DFT results

With HISS, we obtain for a Si vacancy near the interface of SiO2 on Si(001) under 1.5% biaxial tension (2.1 Å into the Si from interface 1, Si coordination 4) (remark: one site in one model; the defect moves or rebonds away from this site; includes a wider rearrangement of the stack; its rebonding leaves an atom further out short of a bond; the same calculation in HSE06 missed its lab check) a defect level (0/-1) above EV of silicon of 0.78 eV.